Computed values

compound	theory	d(C_ads–Rh_surf), shortest [Å]	length of the longest C-C bond within the adsorbed species [Å]
Rh(211) with adsorbed cyclo-CCCHCHCHCH	rev-vdW-DF2	2.03	1.45